Computed values

According to harmonic transition-state theory on RPBE//rev-vdW-DF2, the surface reaction H2(a) → 2 H(a) on ruthenium (10-15) precovered with 2.4 Me-amd per square nanometre (1.69 nm² cell, Me-amd: N,N'-dimethylacetamidinate) (remark: any barrier to entering the layer is left out) has a log10 of the reactive sticking coefficient at 300 °C, neglecting site blocking by the layer of -6.4.
According to harmonic transition-state theory on rev-vdW-DF2, CH3OH* → CH3O* + H* on acac-precovered Mo(321) (1.8 acac/nm²) (1.67 nm² cell, acac: acetylacetonate) (remark: this method missed its lab check on clean surfaces' barriers; the layer has a lower arrangement that the search missed; any barrier to entering the layer is left out) has a log10 of the reactive sticking coefficient at 300 °C, neglecting site blocking by the layer of 0.0.
At the harmonic transition-state theory on optB88-vdW//rev-vdW-DF2 level, the formation of 2 NH2* from N2H4* on Rh(111) at a precoverage of 3.0 PF3 nm⁻² (supercell area of 1.01 nm²) (remark: the same calculation in rev-vdW-DF2 missed its lab check on clean surfaces' barriers; any barrier to entering the layer is left out) shows a log10 of the reactive sticking coefficient at 300 °C, neglecting site blocking by the layer of 0.0.
At the harmonic transition-state theory on rev-vdW-DF2 level, CH3CH2I(ad) → CH2CH2I(ad) + H(ad) on EtCp/Ir(111) (EtCp precoverage 1.9 × 10¹⁴ cm⁻²) (supercell area of 1.61 nm²) (remark: this method missed its lab check on clean surfaces' barriers; any barrier to entering the layer is left out; further bonds break past the saddle) shows a log10 of the reactive sticking coefficient at 300 °C, neglecting site blocking by the layer of 0.0.
At the harmonic transition-state theory on optB88-vdW//rev-vdW-DF2 level, the reaction SiH4* → SiH3* + H* on Si-terminated NbSi2(10-12) precovered with 7.8 CH3 per nm² (1.53 nm² cell) (remark: the same calculation in rev-vdW-DF2 missed its lab check on clean surfaces' barriers; the surface itself rearranges; the layer rearranges into a higher form than its reference, and a lower one may exist; may include a further rebuilding of the surface; any barrier to entering the layer is left out) shows a log10 of the reactive sticking coefficient at 300 °C, neglecting site blocking by the layer of -3.0.